Calculated properties

PBE0 predicts that KTaO3 in Pm-3m (+0.8% biaxial strain in the (111) plane) has a calculated energy gap of 4.2 eV. In experiments on KTaO3 (Pm-3m), the band gap is 3.6 eV (n-type).